First-principles data

Task: estimate the r2SCAN result for YPdGe2 [Immm].
Answer: unscreened free-carrier plasma energy ħω_p 3.74 eV, unscreened plasma energy (minimum over polarisation directions) 2.66 eV, lowest plasmon energy ħω_pl 15.62 eV, solar absorptance αs (opaque) 45 %, daylight transmission at 10 nm thickness 26 % and spectral extent of optical hyperbolicity 0.00 eV